First-principles data

formula & case & method & remark & result \\
\hline
clean rutile SnO$_{2}$ (110) surface & ordered monolayer of the phosphonic acid C11H26NO3P (R-PO(OH)2 → RPO3H* + H*, R = 11-aminoundecyl, H* on a surface anion), 2.33 molecules per nm², 1 per cell & r²SCAN+rVV10 on rev-vdW-DF2 geometries & this kind of calculation missed its lab check; sensitive to the slab's thickness; such changes were mostly too negative; protons moved, so the layer isn't quite the equation's product; may be far off, as the layer closes the slab's gap & ΔWF upon coating (vacuum-level offset, band bending not included) -1.11 eV \\
bare tetragonal SrTiO3(001), TiO2-ended & ordered monolayer of the alcohol C12H26O (R-OH → RO* + H*, R = dodecyl, H* on a surface anion), 4.95 molecules per nm², 3 per cell & r²SCAN+rVV10 on rev-vdW-DF2 geometries & this kind of calculation missed its lab check; such changes were mostly too negative; protons moved, so the layer isn't quite the equation's product & ΔWF upon coating (vacuum-level offset, band bending not included) -1.07 eV \\
bare ZrN(100) & ordered monolayer of the carboxylic acid C7H6O2 (R-COOH → RCOO* + ½ H2, R = phenyl), 3.18 molecules per nm², 1 per cell & optB88-vdW on rev-vdW-DF2 geometries & this kind of calculation missed its lab check; such changes were mostly too negative; noisy by about 0.05 eV & work-function modification Δϕ due to the coating -0.08 eV \\
bare Ni(111) & ordered monolayer of the amine C8H19N (R-NH2 → RNH2*, R = octyl), 4.81 molecules per nm², 1 per cell & rev-vdW-DF2 & this kind of calculation missed its lab check; such changes were mostly too negative & work-function modification Δϕ due to the coating -3.14 eV \\
bare Au(111) substrate & ordered monolayer of the sulfonic acid C18H38O3S (R-SO3H → RSO3* + ½ H2, R = octadecyl), 3.92 molecules per nm², 2 per cell & BEEF-vdW on rev-vdW-DF2 geometries & this kind of calculation missed its lab check; such changes were mostly too negative; without the herringbone reconstruction & work-function modification Δϕ due to the coating 0.13 eV \\
bare Rh(111) substrate & ordered monolayer of the carboxylic acid C7H6O2 (R-COOH → RCOO* + ½ H2, R = phenyl), 3.22 molecules per nm², 1 per cell & r²SCAN+rVV10 on rev-vdW-DF2 geometries & this kind of calculation missed its lab check; such changes were mostly too negative & work-function modification Δϕ due to the coating -1.53 eV \\
bare Ag(111) & ordered monolayer of the alkyne C6H10 (R-C≡CH → RCC* + ½ H2, R = butyl), 3.97 molecules per nm², 2 per cell & BEEF-vdW on rev-vdW-DF2 geometries & this kind of calculation missed its lab check; such changes were mostly too negative & work-function modification Δϕ due to the coating -1.29 eV \\
bare Al(111) substrate & ordered monolayer of the thiol C11H22S (R-SH → RS* + ½ H2, R = undec-10-enyl), 4.84 molecules per nm², 1 per cell & BEEF-vdW on rev-vdW-DF2 geometries & this kind of calculation missed its lab check; such changes were mostly too negative; a thicker slab binds a little more weakly & work-function modification Δϕ due to the coating -0.56 eV \\
bare wurtzite ZnO(10$\bar{1}$0) & ordered monolayer of the carboxylic acid C12H24O3 (R-COOH → RCOO* + H*, R = 11-hydroxyundecyl, H* on a surface anion), 3.98 molecules per nm², 2 per cell & r²SCAN+rVV10 on rev-vdW-DF2 geometries & this kind of calculation missed its lab check; such changes were mostly too negative & ΔWF upon coating (vacuum-level offset, band bending not included) -1.21 eV \\
bare Co(0001) substrate & ordered monolayer of the phosphonic acid C12H11O3P (R-PO(OH)2 → RPO3H* + ½ H2, R = biphenyl-4-yl), 3.81 molecules per nm², 2 per cell & optB88-vdW on rev-vdW-DF2 geometries & this kind of calculation missed its lab check; such changes were mostly too negative; noisy by about 0.05 eV & work-function modification Δϕ due to the coating -2.31 eV \\
bare Ir(111) substrate & ordered monolayer of the phosphonic acid C11H23O3P (R-PO(OH)2 → RPO3H* + ½ H2, R = undec-10-enyl), 4.49 molecules per nm², 2 per cell & BEEF-vdW on rev-vdW-DF2 geometries & this kind of calculation missed its lab check; such changes were mostly too negative & work-function modification Δϕ due to the coating -2.18 eV \\
bare Pd(111) substrate & ordered monolayer of the thiol C4H10S (R-SH → RS* + ½ H2, R = butyl), 4.36 molecules per nm², 2 per cell & r²SCAN+rVV10 on rev-vdW-DF2 geometries & this kind of calculation missed its lab check; r2SCAN+rVV10's magnetism here may be an artefact; such changes were mostly too negative & work-function modification Δϕ due to the coating -1.63 eV \\
bare Ta(110) substrate & ordered monolayer of the phosphonic acid C11H23O3P (R-PO(OH)2 → RPO3H* + ½ H2, R = undec-10-enyl), 4.35 molecules per nm², 1 per cell & rev-vdW-DF2 & this kind of calculation missed its lab check; such changes were mostly too negative & work-function modification Δϕ due to the coating -2.22 eV \\
hydroxyl-terminated α-Al$_{2}$O$_{3}$(0001) (bridging OH, 15.3 nm⁻²) & ordered monolayer of the aminosilane C10H16F9NSi (O-H* + R-SiMe2(NMe2) → O-SiMe2R* + HNMe2, R = 1H,1H,2H,2H-perfluorohexyl), 2.04 molecules per nm², 2 per cell & BEEF-vdW on rev-vdW-DF2 geometries & this kind of calculation missed its lab check; such changes were mostly too negative & ΔWF upon coating (vacuum-level offset, band bending not included) 1.02 eV \\
bare Pt(111) substrate & ordered monolayer of the alkyne C10H18 (R-C≡CH → RCC* + ½ H2, R = octyl), 4.28 molecules per nm², 2 per cell & optB88-vdW on rev-vdW-DF2 geometries & this kind of calculation missed its lab check; such changes were mostly too negative; noisy by about 0.05 eV & work-function modification Δϕ due to the coating -2.46 eV \\
bare Re(0001) & ordered monolayer of the carboxylic acid C19H38O2 (R-COOH → RCOO* + ½ H2, R = octadecyl), 5.08 molecules per nm², 1 per cell & BEEF-vdW on rev-vdW-DF2 geometries & this kind of calculation missed its lab check; such changes were mostly too negative & work-function modification Δϕ due to the coating -1.72 eV \\
clean rutile TiO$_{2}$ (110) surface & ordered monolayer of the phosphonic acid C18H39O3P (R-PO(OH)2 → RPO3H* + H*, R = octadecyl, H* on a surface anion), 3.49 molecules per nm², 2 per cell & r²SCAN+rVV10 on rev-vdW-DF2 geometries & this kind of calculation missed its lab check; sensitive to the slab's thickness; such changes were mostly too negative; protons moved, so the layer isn't quite the equation's product & ΔWF upon coating (vacuum-level offset, band bending not included) -1.42 eV \\
unfunctionalized AlN(10$\bar{1}$0) & ordered monolayer of the thiol C6H5F9S (R-SH → RS* + H*, R = 1H,1H,2H,2H-perfluorohexyl, H* on a surface anion), 2.59 molecules per nm², 2 per cell & BEEF-vdW on rev-vdW-DF2 geometries & this kind of calculation missed its lab check; such changes were mostly too negative & ΔWF upon coating (vacuum-level offset, band bending not included) 0.21 eV \\
bare Ru(0001) & ordered monolayer of the alcohol C10H5F17O (R-OH → RO* + ½ H2, R = 1H,1H,2H,2H-perfluorodecyl), 3.17 molecules per nm², 2 per cell & BEEF-vdW on rev-vdW-DF2 geometries & this kind of calculation missed its lab check; such changes were mostly too negative & work-function modification Δϕ due to the coating 0.19 eV \\
bare Cu(110) & ordered monolayer of the thiol C4H10S (R-SH → RS* + ½ H2, R = butyl), 5.58 molecules per nm², 1 per cell & rev-vdW-DF2 & this kind of calculation missed its lab check; without the metal adatoms that real thiolates bind; such changes were mostly too negative; a thicker slab binds a little more weakly & work-function modification Δϕ due to the coating -0.71 eV \\
unfunctionalized GaN(10$\bar{1}$0) & ordered monolayer of the thiol C11H24OS (R-SH → RS* + H*, R = 11-hydroxyundecyl, H* on a surface anion), 4.06 molecules per nm², 2 per cell & r²SCAN+rVV10 on rev-vdW-DF2 geometries & this kind of calculation missed its lab check; such changes were mostly too negative & ΔWF upon coating (vacuum-level offset, band bending not included) -0.94 eV \\
unfunctionalized TiN(100) & ordered monolayer of the thiol C11H25NS (R-SH → RS* + ½ H2, R = 11-aminoundecyl), 4.48 molecules per nm², 2 per cell & r²SCAN+rVV10 on rev-vdW-DF2 geometries & this kind of calculation missed its lab check; such changes were mostly too negative & work-function modification Δϕ due to the coating 1.33 eV \\
Ge(100)-(2×1), with one H on each dimer atom & ordered monolayer of the alkene C14H12 (Ge-H* + R-CH=CH2 → Ge-CH2CH2R*, R = biphenyl-4-yl), 3.13 molecules per nm², 2 per cell & r²SCAN+rVV10 on rev-vdW-DF2 geometries & this kind of calculation missed its lab check; such changes were mostly too negative & ΔWF upon coating (vacuum-level offset, band bending not included) -0.54 eV \\
bare CoSi2(111), ending in a Si-Co-Si trilayer & ordered monolayer of the thiol C18H38S (R-SH → RS* + ½ H2, R = octadecyl), 3.28 molecules per nm², 2 per cell & rev-vdW-DF2 & this kind of calculation missed its lab check; such changes were mostly too negative & work-function modification Δϕ due to the coating -1.59 eV \\